First-principles data

α-alumina, Zn–Zr defect pair (Zn(Al)–Zr(Al)), charge +1, spin 1/2, about C1 symmetry, nucleus: O with 3 Al at 1.86 to 1.94 Å and 1 Zn at 2.20 Å, 2.7 Å from the atom with the most spin by HSE06 => isotropic ¹⁷O HFCC -4.25 MHz, A_dip(¹⁷O) (A∥ = A_iso + 2A_dip) -4.65 MHz, electric quadrupole interaction constant eQV_zz/h of O-17 2.58 MHz, quadrupole asymmetry parameter 0.27, site spin magnetisation (Voronoi-cell integration) 0.025 electrons, s-orbital spin population in the atom's PAW sphere 0.001 electrons